First-principles data

tetragonal Cu2 La5 Pd1 (space group I4/mcm) was studied in r2SCAN, where its electric field gradient (EFG) Vzz at palladium nuclei equals -7.33 ×10²¹ V/m², its palladium electric field gradient (EFG) asymmetry parameter equals 0.00, its magnitude of CQ(Pd) equals 117 MHz, its highest-frequency Pd NQR line equals 35.1 MHz, its electric field gradient (EFG) Vzz at copper nuclei equals 5.44 ×10²¹ V/m² and its copper electric field gradient (EFG) asymmetry parameter equals 0.33.

tetragonal Ag2 Ir1 Mg2 (space group I4/mmm) was studied in r2SCAN, where its Ir 5d partial density of states at the Fermi level per eV per Ir atom equals 0.27 and its Ag 4d partial density of states at the Fermi level per eV per Ag atom equals 0.028.

Li2ScInCl6 (space group R-3) was studied in r2SCAN+rVV10, where its electron density-of-states effective mass equals 6.0 m0, its Nc at 300 K equals 3.7e+20 cm⁻³, its energy separation to the next conduction band equals 0.03 eV, its effective mass of a hole (m*h) equals 1.1 m0, its m*_DOS,h equals 1.2 m0 and its valence band effective density of states Nv at 300 K equals 3.2e+19 cm⁻³.

W7Mo (space group R-3m) was studied in r2SCAN, where its interband part of Im ε(ω) at a photon energy of 0.5 eV equals 18, its interband part of Im ε(ω) at a photon energy of 0.75 eV equals 27, its interband part of Im ε(ω) at a photon energy of 1 eV equals 20, its interband part of Im ε(ω) at a photon energy of 1.25 eV equals 17, its interband part of Im ε(ω) at a photon energy of 1.5 eV equals 19 and its interband part of Im ε(ω) at a photon energy of 2 eV equals 26.

orthorhombic K1 La1 Mg1 S3 (space group Pnma) was studied in r2SCAN+rVV10, where its ΔEf equals -2.00 eV per atom.

Within r2SCAN, tetragonal Ge2 Ta2 Y1 (space group I4/mmm) is found to have a stiffness coefficient c11 of 173 GPa, a stiffness coefficient c12 of 155 GPa, a stiffness coefficient c13 of 83.0 GPa, a stiffness coefficient c33 of 269 GPa, a stiffness coefficient c44 of 86.5 GPa and a stiffness coefficient c66 of 112 GPa.

Within r2SCAN+rVV10, monoclinic Au1 Ca1 Te3 Y1 (space group P2₁/m) is found to have an energy separation between the two highest valence bands of 0.34 eV.

Within r2SCAN+rVV10, triclinic C₁₆H₁₅NOS (space group P1) is found to have an electric field gradient (EFG) Vzz at oxygen nuclei of -16.9 ×10²¹ V/m², an oxygen electric field gradient (EFG) asymmetry parameter of 0.16, a magnitude of CQ(O) of 10.4 MHz, a highest-frequency O NQR line of 3.12 MHz, an electric field gradient (EFG) Vzz at nitrogen nuclei of -11.3 ×10²¹ V/m² and a nitrogen electric field gradient (EFG) asymmetry parameter of 0.01.

Within HSE06, monoclinic B1 Ba1 F3 O1 (space group P2₁/c) is found to have a calculated band-gap energy of 9.14 eV.

orthorhombic Ba1 Cu1 La1 S3 (space group Pnma) was studied in HSE06, where its calculated direct band gap equals 2.19 eV and its bandgap calculated with spin–orbit coupling (SOC) equals 2.18 eV.

Within r2SCAN, monoclinic Pd2 Sn3 Sr3 (space group C2/m) is found to have an average Bader charge of Sr of 1.36 e, an average Bader charge of Pd of -0.94 e and an average Bader charge of Sn of -0.73 e.

monoclinic C₄H₃BrN₂O (space group P2₁/c) was studied in r2SCAN+rVV10, where its electric field gradient (EFG) Vzz at oxygen nuclei equals -13.8 ×10²¹ V/m², its oxygen electric field gradient (EFG) asymmetry parameter equals 0.47, its magnitude of CQ(O) equals 8.53 MHz, its highest-frequency O NQR line equals 2.46 MHz, its electric field gradient (EFG) Vzz at bromine nuclei equals 80.9 ×10²¹ V/m² and its bromine electric field gradient (EFG) asymmetry parameter equals 0.04.

Within r2SCAN, tetragonal Al3 B2 Ru4 (space group P4/mmm) is found to have a Re εr at 633 nm wavelength of 6.2 and an imaginary part of the dielectric function at 633 nm of 16.

rhombohedral Fe3 Mg3 O8 (space group R3̄m) was studied in r2SCAN+U, where its average Bader charge of Mg equals 1.75 e, its average Bader charge of Fe equals 1.88 e and its average Bader charge of O equals -1.36 e.

Within r2SCAN, orthorhombic Fe1 Ir1 Pt1 Rh1 (space group Pmmm) is found to have a V/N of 13.9 Å^3/atom.

K2LiBi (space group Cmcm) was studied in r2SCAN+rVV10 shifted to the HSE06 gap, where its refractive index at 589 nm for light polarized along a equals 3.48, its nb(589 nm) equals 3.78 and its index of refraction for c-polarized light (589 nm) equals 3.79.

Within r2SCAN, cubic Al12 Ni1 Y4 (space group Im3̄m) is found to have an average Bader charge of Y of 1.34 e, an average Bader charge of Ni of -2.75 e and an average Bader charge of Al of -0.22 e.

Hf2Ru5GaB2 (space group P4/mbm) was studied in r2SCAN, where its electric field gradient (EFG) Vzz at hafnium nuclei equals -10.5 ×10²¹ V/m², its hafnium electric field gradient (EFG) asymmetry parameter equals 0.30, its magnitude of CQ(Hf) equals 853 MHz, its highest-frequency Hf NQR line equals 181 MHz, its electric field gradient (EFG) Vzz at gallium nuclei equals 3.26 ×10²¹ V/m² and its gallium electric field gradient (EFG) asymmetry parameter equals 0.00.

Ti5Ni4Ru (space group P4/mmm) was studied in r2SCAN, where its R(450 nm) equals 51 %, its R(550 nm) equals 43 %, its R(633 nm) equals 37 % and its R(650 nm) equals 38 %.

triclinic C₁₄H₉LaN₂O₁₀ (space group P1̄) was studied in r2SCAN+rVV10, where its m*_DOS,h equals 6.4 m0, its valence band effective density of states Nv at 300 K equals 4.1e+20 cm⁻³ and its energy separation between the two highest valence bands equals 0.02 eV.

Na2GeO3 (space group Cmc21) was studied in GW (G₀W₀@r2SCAN), where its calculated band-gap energy equals 6.33 eV.

Within r2SCAN, V2NiAl (space group P4/mmm) is found to have an absorption cross section per unit volume of a small sphere in water from 400 to 700 nm of 12 μm²/μm³ and an absorption cross section per unit volume of a small sphere in water from 700 to 1350 nm of 5.6 μm²/μm³.

CsRa2Ni2F9 (space group R3m) was studied in r2SCAN+U, where its cesium 5p occupation number per atom equals 5.9, its VBM-referenced center of mass of the occupied Cs 5p partial DOS equals -5.01 eV, its nickel 3d occupation number per atom equals 8.2, its VBM-referenced center of mass of the occupied Ni 3d partial DOS equals -1.52 eV, its fluorine 2p occupation number per atom equals 5.8 and its VBM-referenced center of mass of the occupied F 2p partial DOS equals -2.22 eV.

Within r2SCAN+rVV10, hexagonal Bi3 Ca2 Sn3 (space group P6̄2m) is found to have a highest-frequency Bi NQR line of 45.1 MHz.